Computed values

When gaseous SiF2Cl2 (name: dichlorodifluorosilane) is calculated with binary-encounter-Bethe (BEB) theory on Hartree-Fock orbitals with an ωB97M-V threshold (remark: not checked against measurements), the Maxwellian electron-impact ionization rate coefficient at T_e = 2 eV is 6.1e-17 m³/s, the Maxwellian electron-impact ionization rate coefficient at T_e = 3 eV is 7.9e-16 m³/s, the Maxwellian electron-impact ionization rate coefficient at T_e = 5 eV is 7.4e-15 m³/s and the Maxwellian electron-impact ionization rate coefficient at T_e = 10 eV is 5e-14 m³/s.
When the pre-reaction complex of the gas-phase reaction HfI4 + C6H5OH → Hf(OC6H5)I3 + HI (singlet; second reactant: a molecular model of a phenolic hydroxyl; surface modeled: an oxidised carbon mask, or a resist) is calculated with ωB97X-D3(BJ), the distance between the H and I atoms that become bonded in the reaction is 2.67 Å and the MBO(H–I) for the bond formed during the reaction is 0.05.
When the gas-phase ligand exchange RuF5 + BH3 → RuHF4 + BH2F is calculated with ωB97X-D3(BJ), the Ru-H bond length in the first product (bond formed by the reaction) is 1.55 Å, the first-product Mayer bond order for the newly created Ru–H bond is 0.93, the q_Ru (Hirshfeld, product 1) is 0.88 e, the r_B–F (new bond in product 2) is 1.32 Å, the Mayer bond order between the newly bonded B and F atoms in the second product is 1.21 and the Hirshfeld charge of the boron atom in the second product is 0.26 e.
We ran ωB97M-V/SMD//B3LYP-D4 on aqueous hydrolysis of Si(CH3)3-OSi(CH3)3 at the Si–O linkage (microsolvated by 3 additional waters, in pure water, direct adduct-free channel) (remark: this method missed its lab check) and found that its electronic complexation energy (reactant complex minus separated reactants) is -30.1 kJ/mol, its electronic energy of the transition state relative to the separated reactants (Si-O forms, Si-O breaks and 4 H transfers) is 109.6 kJ/mol and its ΔE_elec of the product complex vs. separated reactants is -16.0 kJ/mol.
When the silicon monovacancy on the mixed silicon–tantalum termination of CuAl2-type Ta2Si(110) (ideal bulk truncation, energetically most favorable termination) is calculated with DFT-r2SCAN (remark: this method missed its lab check on pure metals' adatoms; its lowest form is Ta vacancy plus Ta on Si's site; this ideal face wouldn't be stable in equilibrium), the migration barrier along [001] is 0.83 eV, the activation energy for diffusion along [001] (formation + migration), stoichiometric crystal at 300 °C is 2.27 eV, the transition-state energy above the lowest-lying metastable state on the migration path along [001] is 0.73 eV, the activation energy for migration across [001] is 1.99 eV, the effective diffusion barrier across [001], formation energy plus migration barrier, stoichiometric crystal at 300 °C is 3.43 eV and the transition-state energy above the lowest-lying metastable state on the migration path across [001] is 1.89 eV.
When isolated Al atom on defective free-standing ML GaS (one V_S, upper face) is calculated with RPBE on r2SCAN+rVV10 geometries (remark: not checked against measurements; a trap on the path costs more to leave; from below, a trap on the path costs more to leave), the permeation barrier through the sheet from the upper side, relative to the adsorption site where the atom lands is 1.54 eV and the E_a for penetration of the sheet from below, from the landing site is 1.42 eV.
When the reaction SiH3OCH3* → SiH2OCH3* + H* on Si-terminated TaSi2(10-12) is calculated with rev-vdW-DF2 (remark: this method missed its lab check), the activation energy from the adsorbed reactant is 0.10 eV and the E_TS relative to the gas-phase reactant is -1.09 eV.
We ran detailed balance with unit sticking on r2SCAN+rVV10//rev-vdW-DF2 on the CH2CCHCCH adsorbate on the Ni/Si-terminated NiSi(111) facet (remark: the same calculation in rev-vdW-DF2 missed its lab check on binding energies) and found that its log10 of the desorption rate constant in s⁻¹ at 200 °C is -30.9, its log10 of the desorption rate constant in s⁻¹ at 300 °C is -22.0 and its log10 of the desorption rate constant in s⁻¹ at 400 °C is -15.7.